Calculated properties

r²SCAN+rVV10//rev-vdW-DF2 predicts that the reaction Mo(CH2CHCH2)Cp(CO)2* → MoCp(CO)2* + CH2CHCH2* on Mo(321) (remark: the same calculation in rev-vdW-DF2 missed its lab check; the barrier may be far too high, as the path may not begin at the reactant's lowest pose; no saddle was found on the path) has an E_max(proposed path) − E(adsorbed reactant) of 1.00 eV and an Ea,app along the proposed path (gas-phase reactant as reference) of -5.36 eV.

optB88-vdW//rev-vdW-DF2 gives the dissociation of adsorbed BH3 into adsorbed BH2 and H on F-precovered Ir(111) (7.8 F atoms per nm²) (1.03 nm² cell) (remark: the same calculation in rev-vdW-DF2 missed its lab check on clean surfaces' barriers; no saddle was found on the path) an E_max(proposed path) − E(adsorbed reactant) of 0.34 eV and a proposed-path peak energy vs. separately adsorbed products of 0.17 eV.

optB88-vdW//rev-vdW-DF2 predicts that Rh(PF3)(ads) → Rh(ads) + PF3(ads) on Rh(211) (remark: the same calculation in rev-vdW-DF2 missed its lab check; no saddle, as the path falls straight to the products) has an E_max(proposed path) − E(adsorbed reactant) of 0.14 eV.

r²SCAN+rVV10//rev-vdW-DF2 predicts that the bond scission of adsorbed Al(C2H5)2 that gives Al(C2H5)* and C2H5* on the Al-terminated (110) surface of Al3Ti (remark: the same calculation in rev-vdW-DF2 missed its lab check; no saddle, as the path falls straight to the products; the top lies below the separated reactants or products) has an E_max(proposed path) − E(adsorbed reactant) of -0.04 eV.

optB88-vdW//rev-vdW-DF2 gives the reaction O3* → O2* + O* on Ni(111) (remark: the same calculation in rev-vdW-DF2 missed its lab check; a stray imaginary mode, so a lower structure may lie near; it probably has a faster way to split; no saddle, as the path falls straight to the products) an E_max(proposed path) − E(adsorbed reactant) of 0.49 eV.

RPBE//rev-vdW-DF2 gives AlHCl(a) → AlH(a) + Cl(a) on the Al-terminated (110) face of Al3Ta (remark: no saddle was found on the path) an E_max(proposed path) − E(adsorbed reactant) of 0.50 eV.

rev-vdW-DF2 predicts that SiClOC(CH3)(CHC(CH3)(O))(a) fragmentation to acac(a) + SiCl(a) on (110)-oriented CsCl-type RuSi with Ru and Si in the terminating layer (acac: acetylacetonate) (remark: this method missed its lab check; no saddle was found on the path) has an E_max(proposed path) − E(adsorbed reactant) of 0.65 eV.

RPBE//rev-vdW-DF2 predicts that the reaction MoH2(Cp)* → MoH2* + (Cp)* on Mo/N-terminated β-Mo2N(001) (remark: no saddle, and the path may rise further) has an E_max(proposed path) − E(adsorbed reactant) of 1.45 eV.

RPBE//rev-vdW-DF2 gives bond scission in SiIN(C(CH3)(NCH(CH3)2))(CH(CH3)2)* giving iPr-amd* + SiI* on CoSi(100) with mixed Co/Si termination (iPr-amd: N,N'-diisopropylacetamidinate) (remark: no saddle, as the path falls straight to the products) an E_max(proposed path) − E(adsorbed reactant) of 0.29 eV.

RPBE//rev-vdW-DF2 predicts that the reaction Al(CH3CH(CH2)CH3)2* → Al(CH3CH(CH2)CH3)* + CH3CH(CH2)CH3* on Al-terminated γ-TiAl(110) (remark: no saddle, as the path falls straight to the products; the top lies below the separated reactants or products) has an E_max(proposed path) − E(adsorbed reactant) of -0.06 eV.

rev-vdW-DF2 predicts that the surface reaction Ru(CH3C(O)CHC(CH2)O)_ads → Ru_ads + CH3C(O)CHC(CH2)O_ads on Ru(10-15) (remark: this method missed its lab check; no saddle, and the path may rise further) has an E_max(proposed path) − E(adsorbed reactant) of 1.05 eV.

optB88-vdW//rev-vdW-DF2 gives the reaction Al(C2H5)2(EtCp)* → Al(C2H5)2* + (EtCp)* on Al-terminated RuAl(100) (remark: the same calculation in rev-vdW-DF2 missed its lab check; no saddle, and the path may rise further; the top lies below the separated reactants or products) an E_max(proposed path) − E(adsorbed reactant) of 0.07 eV and an Ea,app along the proposed path (gas-phase reactant as reference) of -1.78 eV.

rev-vdW-DF2 predicts that the splitting of surface-bound SiCl2F into surface-bound SiCl2 and one fluorine adatom on the molybdenum/silicon-terminated (110) face of tetragonal MoSi2 (remark: this method missed its lab check; no saddle was found on the path) has an E_max(proposed path) − E(adsorbed reactant) of 0.76 eV.

rev-vdW-DF2 gives *AlF3 → *AlF2 + *F on the Al/Ni-terminated NiAl(110) facet (remark: this method missed its lab check; no saddle was found on the path; the top lies below the separated reactants or products) an E_max(proposed path) − E(adsorbed reactant) of 0.69 eV and an Ea,app along the proposed path (gas-phase reactant as reference) of -1.21 eV.

RPBE//rev-vdW-DF2 gives *AlCl2F → *AlCl2 + *F on the Al/Co-terminated CoAl(110) facet (remark: no saddle was found on the path) an E_max(proposed path) − E(adsorbed reactant) of 0.60 eV and an Ea,app along the proposed path (gas-phase reactant as reference) of -0.52 eV.

RPBE//rev-vdW-DF2 gives the dissociation of adsorbed SiHBr2 into adsorbed SiHBr and adsorbed Br on the Si-terminated (021) surface of C49-TiSi2 (indexed with a < c < b) (remark: the surface itself rearranges; no saddle, as the path falls straight to the products) an E_max(proposed path) − E(adsorbed reactant) of 0.58 eV.

optB88-vdW//rev-vdW-DF2 predicts that WOF3(ads) → WOF2(ads) + F(ads) on Si-terminated tetragonal WSi2(112) (remark: the same calculation in rev-vdW-DF2 missed its lab check; no saddle, as the path falls straight to the products; the top lies below the separated reactants or products) has an E_max(proposed path) − E(adsorbed reactant) of -0.07 eV.

optB88-vdW//rev-vdW-DF2 gives the reaction P2* → 2 P* on Al/Ir-terminated IrAl(110) (remark: the same calculation in rev-vdW-DF2 missed its lab check; an adsorbate's atoms are at most weakly bonded to each other; no saddle, and the path may rise further) an E_max(proposed path) − E(adsorbed reactant) of 0.06 eV.

r²SCAN+rVV10//rev-vdW-DF2 predicts that the reaction cyclo[C(CH2CH3)(SiH)CHCHCHCH]* → (EtCp)* + SiH* on Si-terminated IrSi(011) (axes b < a < c) (remark: the same calculation in rev-vdW-DF2 missed its lab check; no saddle, as the path falls straight to the products) has an E_max(proposed path) − E(adsorbed reactant) of 0.45 eV.

rev-vdW-DF2 predicts that the reaction Co(CH2CHCH2)* → Co* + CH2CHCH2* on Co(0001) (remark: this method missed its lab check; no saddle, as the path falls straight to the products) has an E_max(proposed path) − E(adsorbed reactant) of 0.22 eV.

r²SCAN+rVV10//rev-vdW-DF2 gives the reaction SiH2N(CH3)2* → N(CH3)2* + SiH2* on Sc/Si-terminated ScSi(010) (axes c < a < b) (remark: the same calculation in rev-vdW-DF2 missed its lab check; the program warned about an electronic state; no saddle, as the path falls straight to the products) an E_max(proposed path) − E(adsorbed reactant) of 0.24 eV.

r²SCAN+rVV10//rev-vdW-DF2 gives the reaction Ta(N(CH3)2)5* → Ta(N(CH3)2)4* + N(CH3)2* on N-terminated ε-TaN(10-11) (remark: the same calculation in rev-vdW-DF2 missed its lab check; no saddle, as the path falls straight to the products) an E_max(proposed path) − E(adsorbed reactant) of 0.00 eV and an Ea,app along the proposed path (gas-phase reactant as reference) of -3.18 eV.